At the PBEsol level, the band of the bend of SiH bonded to two Cl and Si (the lower in wavenumber of 2 such; one mode per cell) at the reacting site after the step SiH2Cl2(g) → SiHCl2* + H* (at the two atoms of one dimer (bare Si and bare Si)) on clean Si0.5Ge0.5(001)-2×1 (2.5 nm² cell) (remark: the product may have lower forms) shows a harmonic wavenumber of 705 cm-1.
According to PBE0-D3(BJ)//ωB97X-D3(BJ), gaseous ZnFCl (name: chlorofluorozinc) has a vertical ionization energy of 11.99 eV.
At the transition-state theory on rev-vdW-DF2//r2SCAN+rVV10 level, (cyclopentadienyl)tris(dimethylamido)hafnium adsorbed on a full inhibitor layer of hexanethiol (bound by HexSH → C6H13S* + ½ H2; 6.1 per nm²), less one molecule per cell, on Cu (111), bare (1.48 nm² cell, gas at 10 Pa) (remark: not checked against measurements; with estimated vibrations) shows a log10 of the equilibrium fractional coverage by the intact molecule, ignoring reactions (250 °C) of -11.0.
At the PBE0-D3(BJ)/SMD//B3LYP-D4 level, the aqueous cleavage of the Si-O bond of Si(OH)2(O⁻)-OSiH3 (a cluster model of SiO2 in an alkali) by OH⁻ (3 further explicit waters, etchant at 1 mol/L, associative path) (remark: this method missed its lab check; the change with temperature is unreliable; continuum solvation is poor at so high a charge) shows a log10 of the Eyring rate per bond in s⁻¹ (80 °C, 1 mol/L of etchant) of 2.5.
According to r2SCAN+rVV10, a free-standing (001) film of 6 cation layers cut from polar orthorhombic (Pca21) Hf0.5Zr0.5O2 (polar axis c, Hf and Zr in alternate planes, with 2 H2O taken up on each face and 1 × (H⁺ taken off on the positive face and H⁺ added on the negative face) per 26 Å² cell) (remark: not checked against measurements) has an effective coordination number in cation layer 1 (counted from the polarization's positive face) of 6.7, an effective coordination number in cation layer 2 (counted from the polarization's positive face) of 6.8, an effective coordination number in cation layer 3 (counted from the polarization's positive face) of 6.8, an effective coordination number in cation layer 4 (counted from the polarization's positive face) of 6.8, an effective coordination number in cation layer 5 (counted from the polarization's positive face) of 6.7 and an effective coordination number in cation layer 6 (counted from the polarization's positive face) of 6.8.
According to LAK on r2SCAN geometries, rhombohedral (R3m) InGaZnO₄ in which 6.25% of the Zn is replaced by Nb ([Nb] = 7.7×10²⁰ cm⁻³) (crystal with Ga and Zn in separate layers, periodic array of neutral dopants, at the undoped r2SCAN lattice, no spin-orbit coupling) (remark: not checked against measurements; dopant states pin the Fermi level, so the carrier count is an estimate) has a mean energy of the second-lowest majority-spin Nb d level in the conduction band (above the valence band edge) of 5.31 eV, a bottom of the second-lowest majority-spin Nb d level in the conduction band (above the valence band edge) of 5.23 eV, a top of the second-lowest majority-spin Nb d level in the conduction band (above the valence band edge) of 5.44 eV, a filling of the second-lowest majority-spin Nb d level in the conduction band of 0.0 % and a share on Nb of the second-lowest majority-spin Nb d level in the conduction band of 48 %.
According to RPBE, a single rhodium adatom on rhodium (111) with copper on a quarter of the top-layer lattice sites (remark: the same calculation in r2SCAN+rVV10 missed its lab check on metal adatoms; the added element's arrangement is assumed) has an adsorption energy from the free atom (negative if bound) of -3.760 eV.
According to r2SCAN on r2SCAN+rVV10 geometries, a surface O atom (bonded to 2 Hf, and to C of the adsorbate; 0.5 Å below the adsorbate-free surface's top heavy atom) beside intact adsorbed hexafluoroacetylacetone (enol) on hydroxylated monoclinic HfO₂(1̄11) surface (2.3 terminal OH/nm², 2.3 bridging OH/nm²) (coverage 0.76 per nm²) (remark: at best metastable, as a reacted form is lower; a bond of the surface opens) has a Bader charge of O (ground state) of -1.26 e and a Bader charge of O (with the core hole, counting its charge) of -0.74 e.
According to r2SCAN, a Ga atom (bonded to 4 O; 3.10 Å from the defect) at an O vacancy holding one H (charge -1; as H on metal; the missing O was bonded to 1 In, 1 Ga and 1 Zn; nearest metals Ga at 1.8 Å, Zn at 1.9 Å, In at 2.6 Å, Ga at 2.8 Å and Ga at 3.4 Å) in amorphous InGaZnO4 of low density (5.53 g/cm³) (remark: not checked against measurements; a learned potential made the glass; metals trap two of the electrons, and in HSE06 such forms are almost never as stable as charge +1; without the cell's charged background, about 0.2 eV higher per unit of positive charge; with the core hole its sign may differ) has an initial-state Ga 1s binding-energy shift (relative to its element's mean in the defect-free film) of 0.19 eV and an initial-state Ga 1s binding-energy shift (relative to the same atom without the defect) of 0.21 eV.
According to optB88-vdW//rev-vdW-DF2, the reaction Ru(cymene)(tmm)* → Ru(cyclo[C(C(CH3)2)CHCHC(CH3)CHCH])(tmm)* + H* on Ru(0001) (cymene: p-cymene, tmm: trimethylenemethane) (remark: this method puts whole depositions too far uphill) has a reaction energy (each species adsorbed separately) of -2.89 eV.
At the LAK + Boltzmann transport with a constant mean free path level, Ga₅Ca₃ (space group Cmcm) (r2SCAN structure, axes a < b < c) (remark: the same calculation in r2SCAN missed its lab check; so anisotropic that a polycrystal's value can lie far from the mean) shows an ordinary weak-field Hall coefficient at 295 K (negative if electron-like) (field along a) of -1.50 ×10⁻¹⁰ m³/C, an ordinary weak-field Hall coefficient at 295 K (negative if electron-like) (field along b) of 8.17 ×10⁻¹⁰ m³/C, an ordinary weak-field Hall coefficient at 295 K (negative if electron-like) (field along c) of 7.18 ×10⁻¹⁰ m³/C and an ordinary weak-field Hall coefficient at 295 K (negative if electron-like) (averaged over directions) of 4.62 ×10⁻¹⁰ m³/C.
At the scalar-relativistic ωB97M-V level, an isolated pair of neutral Br and Ta atoms (lowest electronic state found, spin-unrestricted) (remark: unlike r2SCAN's) shows a net number of unpaired spins (0.4 Å apart) of 0.00, a net number of unpaired spins (1.3 Å apart) of 2, a net number of unpaired spins (1.4 Å apart) of 2, a net number of unpaired spins (1.5 Å apart) of 2, a net number of unpaired spins (1.6 Å apart) of 2 and a net number of unpaired spins (1.8 Å apart) of 2.
According to r2SCAN, an In atom (bonded to 5 O; to 6 O without the defect; 2.52 Å from the defect) at an O vacancy (charge +2; the missing O was bonded to 2 In, 1 Ga and 1 Zn; nearest metals Zn at 2.1 Å, In at 2.5 Å, In at 2.5 Å, Ga at 2.7 Å and In at 3.5 Å) in a-InGaZnO (In:Ga:Zn = 3:1:1) (remark: not checked against measurements; a learned potential made the glass; includes a lasting rearrangement of the glass; without the cell's charged background, about 0.2 eV higher per unit of positive charge; with the core hole its sign may differ) has an initial-state In 1s binding-energy shift (relative to its element's mean in the defect-free film) of -0.05 eV and an initial-state In 1s binding-energy shift (relative to the same atom without the defect) of 0.28 eV.
At the r2SCAN+rVV10 level, the in-layer Pt interstitial defect in free-standing ML 2H-MoS₂ (remark: the same atoms are lower as another defect; not checked against measurements) shows a binding energy of the free neutral atom to the sheet (positive if bound) of -1.14 eV.
According to LDA on r2SCAN+rVV10 geometries, Y_Hf–V_O complex at the 180° (110) domain wall in orthorhombic Pca2_1 Hf₀.₅Zr₀.₅O₂ (with the tetragonal pattern reversed and the polar layers in register, cations ordered in planes that alternate along c, charge +1, defect at (0, 0, 0) and (0.25, -0.25, -0.25) of the non-polar parent's cell, 3-fold O site, one defect per 74 Å² of wall) (remark: not checked against measurements; the defect changes its form as the wall passes; uncorrected for its images' field, which can attract the wall) has a size of its energy difference between the two domains of 0.119 eV.
According to PBEsol, Hf₀.₅Zr₀.₅O₂, polar orthorhombic phase (Pca21) ((111) film at -1% biaxial strain, one quasi-random Hf16Zr16O64 cell, uniform polarization reversal with oxygen crossing the cation planes, through Pbcm) (remark: the same calculation in r2SCAN+rVV10 missed its lab check; real films switch at far lower fields) has an intrinsic coercive field from the path's steepest slope (forward) of 15.9 MV/cm and an intrinsic coercive field from the path's steepest slope (backward) of 15.9 MV/cm.
At the rev-vdW-DF2//r2SCAN+rVV10 level, the reaction N-H* + Ru(tmm)(CO)3 → N-Ru(CO)3(tmm·H)* (Ru(tmm)(CO)3 = tricarbonyl(trimethylenemethane)ruthenium) on amorphous Si3N4 with 4.3 NH2 and 4.3 NH per nm² (1.16 nm² cell) (remark: r2SCAN+rVV10 missed its lab check on barriers; its edge-sharing tetrahedra may be unusually reactive; one patch of a glass that a learned potential made; the reference surface relaxed to a lower form; the saddle may be that of another motion; the slab has a lower form) shows a transition-state energy (relative to the separated reactants) of 0.39 eV.
According to r2SCAN, O-vacancy defect near the interface of an amorphous SiO₂ film on amorphous InGaZnO₄ (1.2 Å into the amorphous InGaZnO4 from interface 2) (remark: one site in one model; shallow levels aren't counted; includes a wider rearrangement of the stack; a lower structure may be missing) has a stable charge with the Fermi level at the VBM of amorphous InGaZnO4 of 2 e and a stable charge with the Fermi level at the CBM of amorphous InGaZnO4 of 0.00 e.
At the r2SCAN+rVV10 level, MoF₆(ads) on bare α-phase MoO₃(010) (coverage 0.77 per nm², intact) shows a shortest nonbonded distance from adsorbate F to surface Mo of 3.38 Å and a largest change in Mo-F bond length on adsorption of 0.018 Å.
At the transition-state theory on rev-vdW-DF2//r2SCAN+rVV10 level, the reaction [C4H9O3P]H* + MoCl5 → [C4H9O3P]MoCl4* + HCl at a full inhibitor layer of butylphosphonic acid (bound by BuPO3H2 + H* → PC4H10O3* + H2; 5.1 per nm²) on Si(100)-(2×1), with one H on each dimer atom (1.18 nm² cell, gas at 10 Pa) (remark: not checked against measurements; a chelated product may be lower; from a constrained structure, not a true saddle; its electronic state is in doubt; the separated products may be too high; the true top may be higher; with estimated vibrations) shows a log10 of the net rate per site in s⁻¹, ignoring competing reactions (250 °C) of -20.5, a log10 of the net rate per site in s⁻¹, ignoring competing reactions (400 °C) of -15.9 and a log10 of the net rate per site in s⁻¹, ignoring competing reactions (550 °C) of -13.0.
At the LAK level, Li2LaTa2O7 (space group I4/mmm) (r2SCAN structure) shows a ballistic conductance per area (across the (001) plane) of 0.00941 ×10¹⁵ S/m², a ballistic conductance per area (across the (100) plane) of 0.235 ×10¹⁵ S/m², a ballistic conductance per area (across the (110) plane) of 0.247 ×10¹⁵ S/m², a ballistic conductance per area (across the (101) plane) of 0.230 ×10¹⁵ S/m² and a ballistic conductance per area (across the (111) plane) of 0.244 ×10¹⁵ S/m².
At the r2SCAN-D4//ωB97X-D3(BJ) level, the gas-phase ion-pair formation e⁻ + MnCp(NH2) → MnCp⁺ + NH2⁻ + e⁻ (remark: not checked against measurements) shows a thermochemical threshold energy at 0 K of 9.42 eV.
According to r2SCAN-D4//ωB97X-D3(BJ), gaseous ZnH(OiPr) (name: hydrido(isopropoxo)zinc) (remark: not checked against measurements; the ion is at best metastable) has an adiabatic electron affinity of 0.07 eV and an anion vertical detachment energy of 1.02 eV.
According to RPBE, CoSi₂ (space group Fm3̄m) (fluorite-type structure, under a constant hydrostatic pressure of 8 GPa, in tension along [100], other stresses relaxed, stress and strain counted from the hydrostatic state) (remark: past the first instability in r2SCAN) has a true tensile stress (at 60% tensile strain) of 43.1 GPa, a true tensile stress (at 62.5% tensile strain) of 43.1 GPa, a true tensile stress (at 65% tensile strain) of 43.0 GPa, a true tensile stress (at 67.5% tensile strain) of 42.9 GPa and a true tensile stress (at 70% tensile strain) of 42.6 GPa.